Computed values

## trigonal Ba₂LaSc₂NbO₉ (P321), no spin
r²SCAN results
volume: 13.8 A^3/atom

## NiHf2Te2 (P63/mmc)
r2SCAN+rVV10 results
volume: 24.4 A^3/atom